Computed values

Formula & System & Method & Remark & ΔE_diss(0 K) [eV] \\
\hline
gas-phase dissociation AcOtBu⁻ (in loosely held pieces) → (CH3)3COC(O)CH2⁻ + H & parent molecule: tert-butyl acetate & ωB97M-V//ωB97X-D3(BJ) & not checked against measurements; the ion is at best metastable & 2.30 \\
the gas-phase dissociation C2HF⁺ → C2F⁺ + H & parent molecule: fluoroacetylene & ωB97M-V//ωB97X-D3(BJ) & not checked against measurements & 5.70 \\
gas-phase dissociation MoO2Me⁻ → Mo(O)Me + O⁻ & - & ωB97M-V//ωB97X-D3(BJ) & not checked against measurements; a ground state's spin is unsure & 6.88 \\
gas-phase dissociation IrCp(CO)(CNMe)⁺ → Ir(CO)(CNMe)⁺ + Cp & CNMe: methyl isocyanide & ωB97M-V//ωB97X-D3(BJ) & not checked against measurements; a ground state's spin is unsure & 4.81 \\
the gas-phase dissociation Ir(hfac)(CO)2⁺ → Ir(CO)2 + hfac⁺ (rearranged) & hfac: hexafluoroacetylacetonato & ωB97M-V//ωB97X-D3(BJ) & not checked against measurements & 5.87 \\
gas-phase dissociation IrMeCl2⁻ → IrCl2 + CH3⁻ & - & ωB97M-V//ωB97X-D3(BJ) & not checked against measurements & 5.02 \\
the gas-phase dissociation Ir(Me-amd)(cod)⁻ → Ir(cod)⁻ + Me-amd & Me-amd: N,N'-dimethylacetamidinato, cod: 1,5-cyclooctadiene & ωB97M-V//ωB97X-D3(BJ) & not checked against measurements; more diffuse functions might bind the anion more; the ion is at best metastable; a dipole-bound anion wouldn't show in this basis & 4.03 \\
gas-phase dissociation 4-ClC6H4NH2⁺ → C6H5ClN (SMILES [NH]c1ccc(Cl)cc1) + H⁺ & parent molecule: 4-chloroaniline & ωB97M-V//ωB97X-D3(BJ) & not checked against measurements & 9.74 \\
the gas-phase dissociation IF⁺ → I⁺ + F & - & ωB97M-V//ωB97X-D3(BJ) & not checked against measurements & 2.59 \\
OH⁻ + B(OH) fragmentation channel of gas-phase B(OH)2⁻ & - & ωB97M-V//ωB97X-D3(BJ) & not checked against measurements & 2.92 \\
gas-phase dissociation iPr⁺ → CMe2 + H⁺ & parent molecule: isopropyl radical & ωB97M-V//ωB97X-D3(BJ) & not checked against measurements; a ground state's spin is unsure & 10.51 \\
F⁺ elimination from RuFCl3⁺ in vacuum to yield RuCl3 & - & ωB97M-V//ωB97X-D3(BJ) & not checked against measurements & 10.57 \\
the gas-phase dissociation ZrF3(NH2)⁻ → ZrF3⁻ + NH2 & - & ωB97M-V//ωB97X-D3(BJ) & not checked against measurements & 3.57 \\
the gas-phase dissociation Al(nPr)Cl⁺ → AlCl + nPr⁺ (rearranged) & - & ωB97M-V//ωB97X-D3(BJ) & not checked against measurements & 1.79 \\
the gas-phase dissociation CoBr(CO)2⁺ → Co(CO)2⁺ + Br & - & ωB97M-V//ωB97X-D3(BJ) & not checked against measurements & 1.57 \\
gas-phase dissociation AcOtBu⁺ → (CH3)3COCO⁺ (as loosely held pieces) + CH3 & parent molecule: tert-butyl acetate & ωB97M-V//ωB97X-D3(BJ) & not checked against measurements & 0.06 \\
gas-phase dissociation IrCp(C4H6)⁻ (rearranged) → Ir(C4H6) + Cp⁻ & ligand: butadiene & ωB97M-V//ωB97X-D3(BJ) & not checked against measurements; the ion is at best metastable & 3.07 \\
the gas-phase dissociation AlCpCl2⁺ → AlCl2 + Cp⁺ & - & ωB97M-V//ωB97X-D3(BJ) & not checked against measurements & 2.93 \\
gas-phase reaction Co(O)H2⁻ → Co(O)H + H⁻ & - & ωB97M-V//ωB97X-D3(BJ) & not checked against measurements; the double hybrid and the other functionals disagree; a ground state's spin is unsure & 3.26 \\
the gas-phase dissociation NEt⁻ → C2H5⁻ + N & parent molecule: ethylnitrene & ωB97M-V//ωB97X-D3(BJ) & not checked against measurements & 3.65 \\
gas-phase dissociation Ir(acac)(chd)⁺ → Ir(chd) + acac⁺ (rearranged) & acac: acetylacetonato, chd: 1,3-cyclohexadiene & ωB97M-V//ωB97X-D3(BJ) & not checked against measurements & 6.71 \\
gas-phase dissociation YCl3(NHMe2)⁻ → YCl2(NHMe2)⁻ + Cl & - & ωB97M-V//ωB97X-D3(BJ) & not checked against measurements & 5.41 \\
gas-phase dissociation SiH2(tBu)⁻ → SiH2 + tBu⁻ & - & ωB97M-V//ωB97X-D3(BJ) & not checked against measurements & 3.76 \\
gas-phase dissociation CoCp(CO)(PH3)⁺ → Co(CO)(PH3)⁺ + Cp & - & ωB97M-V//ωB97X-D3(BJ) & not checked against measurements; the double hybrid and the other functionals disagree & 2.99 \\
gas-phase dissociation GaCl(NMe2)2⁺ → Ga(NMe2)2 + Cl⁺ & - & ωB97M-V//ωB97X-D3(BJ) & not checked against measurements & 9.75 \\
the gas-phase dissociation AsCl2Br⁺ → AsCl2⁺ + Br & - & ωB97M-V//ωB97X-D3(BJ) & not checked against measurements & 0.95 \\
the gas-phase dissociation TaF5(AsH3)⁺ (in loosely held pieces) → TaF5 + AsH3⁺ & - & ωB97M-V//ωB97X-D3(BJ) & not checked against measurements & 0.52 \\
gas-phase dissociation GeCl3(OSiMe3)⁺ → GeCl2(OSiMe3) + Cl⁺ & - & ωB97M-V//ωB97X-D3(BJ) & not checked against measurements & 7.43 \\
the gas-phase dissociation PH2(SMe)⁺ → PH2 + SMe⁺ & - & ωB97M-V//ωB97X-D3(BJ) & not checked against measurements & 3.35 \\
gas-phase dissociation Sn(tBu)⁻ → Sn + tBu⁻ & - & ωB97M-V//ωB97X-D3(BJ) & not checked against measurements; an atom's spin-orbit lowering may be too small & 2.90 \\
gas-phase dissociation Sb(NMe2)2⁺ → Sb(NMe2)⁺ + NMe2 & - & ωB97M-V//ωB97X-D3(BJ) & not checked against measurements & 2.85 \\
gas-phase dissociation AlMe(vinyl)⁺ → AlMe + C2H3⁺ & - & ωB97M-V//ωB97X-D3(BJ) & not checked against measurements & 4.52 \\